VMo<sub>2</sub>Si<sub>3</sub>C<sub>6</sub> in P3m1, #156 (+3% uniaxial strain along [1-100], other dimensions held) was studied in r²SCAN, where its DOS near E<sub>F</sub> (about ±0.4 eV) equals 0.308 states/eV per atom, its strain energy equals 11.69 meV atom⁻¹ and its uniaxial normal stress (compression negative) equals 10.86 GPa.
Within LDA, Au<sub>12</sub>Zn<sub>3</sub>Cu in Im-3m, #229 (remark: doubtful: the k-mesh, or the interpolation on it, may be too coarse) is found to have a DOS near E<sub>F</sub> (about ±0.4 eV) of 0.334 states/eV per atom.
Within HSE06, WNbO<sub>4</sub> in I4<sub>1</sub>md, #109 (on the lattice of WVO4) is found to have a DOS near E<sub>F</sub> (about ±0.4 eV) of 0.223 states/eV per atom.
Ba<sub>3</sub>V<sub>2</sub>O<sub>6</sub> in I4/mmm, #139 was studied in LDA, where its DOS near E<sub>F</sub> (about ±0.4 eV) equals 0.496 states/eV per atom, its spin polarization near E<sub>F</sub> equals 64.66 % and its largest on-site spin moment equals 1.393 Bohr magnetons.
Within BEEF-vdW, Ba<sub>2</sub>MnSe<sub>4</sub> in Fmmm, #69 (remark: not the ground state) is found to have a DOS near E<sub>F</sub> (about ±0.4 eV) of 0.708 states/eV per atom and a largest on-site spin moment of 3.164 Bohr magnetons.
V<sub>6</sub>CoSi<sub>7</sub> in P4/mmm, #123 was studied in HSE06, where its DOS near E<sub>F</sub> (about ±0.4 eV) equals 0.523 states/eV per atom.
Sr<sub>2</sub>NiO<sub>2</sub>Cl<sub>2</sub> in I4/mmm, #139 (no spin) was studied in TASK, where its DOS near E<sub>F</sub> (about ±0.4 eV) equals 0.471 states/eV per atom.
Y<sub>6</sub>P<sub>3</sub>As<sub>2</sub>Bi in C2/m, #12 (on the lattice of La6P3As2Bi) was studied in BEEF-vdW, where its DOS near E<sub>F</sub> (about ±0.4 eV) equals 0.122 states/eV per atom.